* trigonal SrNiTeO6 (P312), (0001) plane strained biaxially by +2.4%: r2SCAN meta-GGA minimum optical phonon frequency ω_min at the Γ point (imaginary modes negative) 124.6 cm-1, one-third of the trace of the high-frequency dielectric tensor 4.923, static refractive index n(0) averaged over directions 2.219
* tetragonal Sr2LaNi (P4mm): r2SCAN meta-GGA ρ_ab (phonon-limited, 300 K) 81.66 uOhm cm, phonon-induced electrical resistivity in the c direction at 300 K 85.98 uOhm cm, λ 0.544, electronic mean free path at T = 300 K 3.194 nm